Simulation summary

We ran r2SCAN + T-matrix and Boltzmann transport on Ca on Si's site in 3C-SiC (space group F-43m) (charge -1, 1 unpaired electron, no free-carrier scattering, 1e20 defects/cm³) (remark: this method missed its lab check on dopants that give free carriers; leaves out scattering by the defect's spin or reorientation; may not be converged in the phonon mesh) and found that its κ_lat at 300 K with the defects modeled as pure mass disorder is 425 W/(m·K).
We ran HSE06 (partly with r2SCAN force constants) + T-matrix and Boltzmann transport on Cr_Si in β-silicon nitride (neutral defect with 2 unpaired electrons, concentration 1 × 10²⁰ cm⁻³) (remark: the same calculation in r2SCAN missed its lab check; leaves out scattering by the defect's spin or reorientation; this method makes the pure crystal's conductivity far too high) and found that its lattice thermal conductivity perpendicular to the c axis at 300 K is 84.2 W/(m·K) and its c-axis lattice thermal conductivity κ_L at 300 K is 156 W/(m·K).
We ran HSE06 (partly with r2SCAN force constants) + T-matrix and Boltzmann transport on Liᵢ in indium gallium zinc oxide (space group #160) (ordered cell, q = +1, no phonon-electron scattering, isotropic average) (remark: the same calculation in r2SCAN missed its lab check on dopants that give free carriers; the defect's scattering is probably a little low; the real, disordered material conducts heat much less well) and found that its lattice thermal conductivity at 300 K for a defect concentration of 1 × 10¹⁷ cm⁻³ is 25.4 W/(m·K), its lattice thermal conductivity at 300 K for a defect concentration of 1 × 10¹⁸ cm⁻³ is 25.4 W/(m·K), its phonon thermal conductivity at 300 K and a defect density of 1 × 10¹⁹ cm⁻³ is 25.0 W/(m·K), its phononic thermal conductivity at 300 K with 1 × 10²⁰ defects per cubic centimeter is 22.3 W/(m·K) and its phonon heat conductivity for 1 × 10²¹ defects per cubic centimeter at 300 K is 15.0 W/(m·K).
We ran PBEsol (partly with r2SCAN force constants) + T-matrix and Boltzmann transport on As_Ga in alpha-gallium oxide (+2 charge state, 1 × 10²⁰ defects per cm³, excluding scattering by free carriers, isotropic average) (remark: the same calculation in r2SCAN missed its lab check on dopants that give free carriers; the defect's scattering is probably a little low) and found that its lattice thermal conductivity at 300 K with defect scattering from force-constant changes only is 14.4 W/(m·K).
We ran r2SCAN + T-matrix and Boltzmann transport on Ga on B's site in BN (space group F-43m) (neutral) (remark: this method missed its lab check) and found that its lattice thermal conductivity at 300 K for a defect concentration of 1 × 10¹⁷ cm⁻³ is 810 W/(m·K), its lattice thermal conductivity at 300 K for a defect concentration of 1 × 10¹⁸ cm⁻³ is 781 W/(m·K), its phonon thermal conductivity at 300 K and a defect density of 1 × 10¹⁹ cm⁻³ is 649 W/(m·K), its phononic thermal conductivity at 300 K with 1 × 10²⁰ defects per cubic centimeter is 349 W/(m·K) and its phonon heat conductivity for 1 × 10²¹ defects per cubic centimeter at 300 K is 109 W/(m·K).
We ran PBEsol (partly with r2SCAN force constants) + T-matrix and Boltzmann transport on Na_Al in wurtzite aluminum nitride (space group #186) (-2 charge state, 1 × 10²⁰ defects per cm³, excluding scattering by free carriers, isotropic average) (remark: the same calculation in r2SCAN missed its lab check on dopants that give free carriers; the defect's scattering is probably a little low) and found that its 300 K lattice thermal conductivity with phonon MFPs boundary-limited to 20 nm is 27.0 W/(m·K), its 300 K lattice thermal conductivity with phonon MFPs boundary-limited to 100 nm is 55.5 W/(m·K) and its 300 K lattice thermal conductivity with phonon MFPs boundary-limited to 1000 nm is 97.9 W/(m·K).
We ran PBEsol (partly with r2SCAN force constants) + T-matrix and Boltzmann transport on K_Ga in zinc-blende gallium arsenide (off-centre K configuration with q = -2, phonon–electron scattering omitted) (remark: the same calculation in r2SCAN missed its lab check on dopants that give free carriers; the defect's scattering is probably a little low; from a small supercell, whose images affect the defect strongly; rough, as an atom is too loosely held to be harmonic) and found that its lattice thermal conductivity at 300 K for a defect concentration of 1 × 10¹⁷ cm⁻³ is 35.7 W/(m·K), its lattice thermal conductivity at 300 K for a defect concentration of 1 × 10¹⁸ cm⁻³ is 34.0 W/(m·K), its phonon thermal conductivity at 300 K and a defect density of 1 × 10¹⁹ cm⁻³ is 26.0 W/(m·K), its phononic thermal conductivity at 300 K with 1 × 10²⁰ defects per cubic centimeter is 12.7 W/(m·K) and its phonon heat conductivity for 1 × 10²¹ defects per cubic centimeter at 300 K is 4.43 W/(m·K).
We ran r2SCAN + T-matrix and Boltzmann transport on Hᵢ in cubic boron arsenide (neutral charge state, 1 unpaired electron, defect concentration 1 × 10²⁰ cm⁻³) (remark: this method missed its lab check; leaves out scattering by the defect's spin or reorientation; rough, as an atom is too loosely held to be harmonic) and found that its LTC at 300 K with the defect modelled as massless and altering only the interatomic force constants is 198 W/(m·K).
We ran HSE06 (partly with r2SCAN force constants) + T-matrix and Boltzmann transport on Au_C in carbon (space group #227) (neutral charge state, spin magnetic moment 3 μ_B) (remark: the same calculation in r2SCAN missed its lab check; leaves out scattering by the defect's spin or reorientation; rough, as it's largely extrapolated to long waves; from a small supercell, whose images affect the defect strongly) and found that its phonon heat conductivity for 1 × 10²¹ defects per cubic centimeter at 300 K is 93.1 W/(m·K).
When Sn on Al's site in zinc-blende AlP (space group F-43m) (charge +1, no free-carrier scattering, 1e20 defects/cm³) is calculated with PBEsol (partly with r2SCAN force constants) + T-matrix and Boltzmann transport (remark: the same calculation in r2SCAN missed its lab check on dopants that give free carriers; the defect's scattering is probably a little low), the 300 K lattice thermal conductivity with phonon MFPs boundary-limited to 20 nm is 9.63 W/(m·K), the 300 K lattice thermal conductivity with phonon MFPs boundary-limited to 100 nm is 18.1 W/(m·K) and the 300 K lattice thermal conductivity with phonon MFPs boundary-limited to 1000 nm is 27.5 W/(m·K).
We ran r2SCAN + T-matrix and Boltzmann transport on Si_Be in bromellite (beryllium oxide) ([defect] = 1×10²⁰ cm⁻³, q = +2, ignoring scattering from mobile carriers) (remark: this method missed its lab check on dopants that give free carriers; the defect's scattering is probably a little low) and found that its lattice thermal conductivity perpendicular to the c axis at 300 K is 193 W/(m·K) and its c-axis lattice thermal conductivity κ_L at 300 K is 187 W/(m·K).
We ran r2SCAN + T-matrix and Boltzmann transport on Cᵢ in alpha-alumina (space group #167) (defects of charge +4, no scattering by free electrons or holes, mean over crystal directions) (remark: this method missed its lab check on dopants that give free carriers; the defect's scattering is probably a little low) and found that its lattice thermal conductivity at 300 K for a defect concentration of 1 × 10¹⁷ cm⁻³ is 39.5 W/(m·K), its lattice thermal conductivity at 300 K for a defect concentration of 1 × 10¹⁸ cm⁻³ is 39.3 W/(m·K), its phonon thermal conductivity at 300 K and a defect density of 1 × 10¹⁹ cm⁻³ is 37.7 W/(m·K), its phononic thermal conductivity at 300 K with 1 × 10²⁰ defects per cubic centimeter is 29.1 W/(m·K) and its phonon heat conductivity for 1 × 10²¹ defects per cubic centimeter at 300 K is 15.7 W/(m·K).
We ran r2SCAN + T-matrix and Boltzmann transport on As_O in bixbyite indium oxide (space group #206) (q = +1, As relaxed off-site, no electron–phonon scattering, defect density 1e20 cm⁻³) (remark: this method missed its lab check on dopants that give free carriers) and found that its κ_lat at 300 K with the defects modeled as pure mass disorder is 13.1 W/(m·K).
We ran HSE06 (partly with r2SCAN force constants) + T-matrix and Boltzmann transport on a vacancy on N's site in wurtzite GaN (space group P63mc) (charge +1, no free-carrier scattering, averaged over directions) (remark: the same calculation in r2SCAN missed its lab check on dopants that give free carriers; the defect's scattering is probably a little low; a lower structure may have been missed; this charge state may not be the stable one) and found that its lattice thermal conductivity at 300 K for a defect concentration of 1 × 10¹⁷ cm⁻³ is 238 W/(m·K), its lattice thermal conductivity at 300 K for a defect concentration of 1 × 10¹⁸ cm⁻³ is 230 W/(m·K), its phonon thermal conductivity at 300 K and a defect density of 1 × 10¹⁹ cm⁻³ is 187 W/(m·K), its phononic thermal conductivity at 300 K with 1 × 10²⁰ defects per cubic centimeter is 98.0 W/(m·K) and its phonon heat conductivity for 1 × 10²¹ defects per cubic centimeter at 300 K is 37.0 W/(m·K).
We ran PBEsol (partly with r2SCAN force constants) + T-matrix and Boltzmann transport on Sn_Ga in 3C-gallium phosphide ([defect] = 1×10²⁰ cm⁻³, q = +1, ignoring scattering from mobile carriers) (remark: the same calculation in r2SCAN missed its lab check on dopants that give free carriers; the defect's scattering is probably a little low) and found that its lattice thermal conductivity at 300 K with defect scattering from force-constant changes only is 88.8 W/(m·K).
We ran r2SCAN + T-matrix and Boltzmann transport on B_As in ZB indium arsenide (defect charge -2, carrier-phonon scattering not included) (remark: this method missed its lab check on dopants that give free carriers; the defect's scattering is probably a little low; the host's gap nearly or wholly closes in this functional) and found that its lattice thermal conductivity at 300 K for a defect concentration of 1 × 10¹⁷ cm⁻³ is 24.2 W/(m·K), its lattice thermal conductivity at 300 K for a defect concentration of 1 × 10¹⁸ cm⁻³ is 24.1 W/(m·K), its phonon thermal conductivity at 300 K and a defect density of 1 × 10¹⁹ cm⁻³ is 23.1 W/(m·K), its phononic thermal conductivity at 300 K with 1 × 10²⁰ defects per cubic centimeter is 18.0 W/(m·K) and its phonon heat conductivity for 1 × 10²¹ defects per cubic centimeter at 300 K is 9.19 W/(m·K).
We ran HSE06 (partly with r2SCAN force constants) + T-matrix and Boltzmann transport on Te_Si in diamond cubic silicon ([defect] = 1×10²⁰ cm⁻³, q = +2, ignoring scattering from mobile carriers) (remark: the same calculation in r2SCAN missed its lab check on dopants that give free carriers) and found that its κ_lat at 300 K with the defects modeled as pure mass disorder is 76.8 W/(m·K) and its lattice thermal conductivity at 300 K with defect scattering from force-constant changes only is 142 W/(m·K).
We ran r2SCAN + T-matrix and Boltzmann transport on Feᵢ in zinc-blende Ge₀.₅Si₀.₅ (chemically ordered model, uncharged defect, 2 unpaired e⁻) (remark: this method missed its lab check; leaves out scattering by the defect's spin or reorientation; the real, disordered material conducts heat much less well) and found that its lattice thermal conductivity at 300 K for a defect concentration of 1 × 10¹⁷ cm⁻³ is 128 W/(m·K), its lattice thermal conductivity at 300 K for a defect concentration of 1 × 10¹⁸ cm⁻³ is 126 W/(m·K), its phonon thermal conductivity at 300 K and a defect density of 1 × 10¹⁹ cm⁻³ is 116 W/(m·K), its phononic thermal conductivity at 300 K with 1 × 10²⁰ defects per cubic centimeter is 73.1 W/(m·K) and its phonon heat conductivity for 1 × 10²¹ defects per cubic centimeter at 300 K is 28.2 W/(m·K).
When C_Hf in monoclinic hafnium oxide (space group #14) (neutral, C relaxed off the site, like an interstitial beside a vacancy, 1e20 defects/cm³, axes a < b < c) is calculated with HSE06 (partly with r2SCAN force constants) + T-matrix and Boltzmann transport (remark: the same calculation in r2SCAN missed its lab check; the host's anharmonic force constants fit less well than usual), the lattice contribution to the thermal conductivity parallel to a at 300 K is 9.70 W/(m·K), the lattice thermal conductivity along the b axis at 300 K is 10.0 W/(m·K) and the phonon thermal conductivity normal to the (001) plane at 300 K is 8.50 W/(m·K).
We ran HSE06 (partly with r2SCAN force constants) + T-matrix and Boltzmann transport on Zn_Ga in zinc-blende gallium antimonide (space group #216) ([defect] = 1×10²⁰ cm⁻³, q = -1, ignoring scattering from mobile carriers) (remark: the same calculation in r2SCAN missed its lab check on dopants that give free carriers; the defect's scattering is probably a little low) and found that its 300 K lattice thermal conductivity with phonon MFPs boundary-limited to 20 nm is 4.53 W/(m·K), its 300 K lattice thermal conductivity with phonon MFPs boundary-limited to 100 nm is 10.6 W/(m·K) and its 300 K lattice thermal conductivity with phonon MFPs boundary-limited to 1000 nm is 22.5 W/(m·K).
We ran PBEsol (partly with r2SCAN force constants) + T-matrix and Boltzmann transport on Mg_Zn in wurtzite zinc oxide (uncharged defects at 1E20/cm3, mean over crystal directions) (remark: the same calculation in r2SCAN missed its lab check) and found that its κ_lat at 300 K with the defects modeled as pure mass disorder is 42.6 W/(m·K) and its lattice thermal conductivity at 300 K with defect scattering from force-constant changes only is 45.5 W/(m·K).